DFT-PBEsol run on YScAs (P4/nmm, #129), (1 0 1) slab, thickness t = 14.4 Å finished: γ_surf = 1.67 J m⁻²
PET-OMat-S (machine-learned potential) run on Pd2AuZn (Fm-3m), (110) surface, 6.6 Å film finished: γ_surf = 1.05 J m⁻²
PET-OMAD-S (machine-learned potential) run on LaGa2Al4 (Cmmm, #65), (1 0 0) slab, thickness t = 10.6 Å finished: γ_surf = 0.80 J m⁻²
DFT (LDA) run on ordered Ga0.6Al0.4P0.8Sb0.2 (Imm2, #44), (0 1 0) slab, thickness t = 7.9 Å (remark: doubtful: it includes the strain energy of another functional's geometry) finished: γ_surf = 0.90 J m⁻²
PET-MAD-S 1.6 (machine-learned potential) run on Pb3SSeTe (C2/m, #12), (1 0 0) slab, thickness t = 13.0 Å finished: γ_surf = 0.26 J m⁻²
HISS+SOC run on MgBiO3 (R-3, #148), (11-20) slab, thickness t = 8.4 Å (remark: doubtful: it includes the strain energy of another functional's geometry) finished: γ_surf = 0.79 J m⁻²
MS1 run on FePt2 (I4/mmm, #139), (1 0 1) slab, thickness t = 13.2 Å (remark: doubtful: it includes the strain energy of another functional's geometry) finished: γ_surf = 2.17 J m⁻²
DFT-PBEsol run on Ta5W (P4/mmm), (101) surface, 12.4 Å film finished: γ_surf = 3.11 J m⁻²
TM run on Ti2CrZn (P4/mmm, #123), (1 1 0) slab, thickness t = 8.7 Å (remark: doubtful: it includes the strain energy of another functional's geometry) finished: γ_surf = 2.55 J m⁻²
DFT-r2SCAN run on La2SbO2 (I4/mmm, #139), (1 0 1) slab, thickness t = 3.8 Å (remark: doubtful: the cells may differ in a second way, such as a distortion that only some of them made, so their differences needn't come from the stated change) finished: γ_surf = 0.79 J m⁻²
DFT-HSE06 run on Sc3As2S (Immm, #71), (0 0 1) slab, thickness t = 11.3 Å (remark: doubtful: it includes the strain energy of another functional's geometry) finished: γ_surf = 1.53 J m⁻²
DFT-r2SCAN run on ZrTa2SiC4 (P3m1, #156), (11-20) slab, thickness t = 6.7 Å (remark: doubtful: it includes the strain energy of another functional's geometry) finished: γ_surf = 1.74 J m⁻²
DFT-PBEsol run on TaCoNiSi3 (R3m, #160), (11-20) slab, thickness t = 7.7 Å finished: γ_surf = 2.18 J m⁻²
DFT-HSE06 run on Sn2Se3 (Pnma, #62), (0 0 1) slab, thickness t = 21.4 Å (remark: doubtful: it includes the strain energy of another functional's geometry) finished: γ_surf = 0.04 J m⁻²
DFT-r2SCAN run on NbNi2Zn3 (P4/mmm, #123), (1 0 1) slab, thickness t = 10.9 Å finished: γ_surf = 2.13 J m⁻²
optB88-vdW run on V5RhPt4 (P4/mmm), (110) surface, 3.8 Å film (remark: doubtful: it includes the strain energy of another functional's geometry) finished: γ_surf = 2.62 J m⁻²
DFT-PBEsol run on RhCu4Zn5 (P4/mmm, #123), (1 0 1) slab, thickness t = 5.8 Å finished: γ_surf = 1.76 J m⁻²
DFT (LDA) run on YPtP (P-6m2), (11-20) surface, 8.2 Å film (remark: doubtful: it includes the strain energy of another functional's geometry) finished: γ_surf = 1.75 J m⁻²
DFT-r2SCAN run on AcZnAsO (P4/nmm, #129), (1 0 1) slab, thickness t = 7.6 Å finished: γ_surf = 0.82 J m⁻²
PET-OMat-S (machine-learned potential) run on ordered Zr0.8Ti0.2C (I4/mmm, #139), (1 1 0) slab, thickness t = 6.9 Å finished: γ_surf = 1.51 J m⁻²
DFT-r2SCAN run on Ba2ZnAsSb (P21/m), (010) surface, 11.5 Å film finished: γ_surf = 0.65 J m⁻²
DFT-r2SCAN run on ordered Mg2IrGe0.5Si0.5 (P-6m2, #187), (11-20) slab, thickness t = 4.2 Å finished: γ_surf = 1.32 J m⁻²
DFT-PBEsol run on IrPTe (Pmn21, #31), (0 1 0) slab, thickness t = 9.8 Å finished: γ_surf = 1.45 J m⁻²
DFT-PBEsol run on Ba2CaTaO6 (C2/m, #12), (0 1 0) slab, thickness t = 8.9 Å finished: γ_surf = 1.01 J m⁻²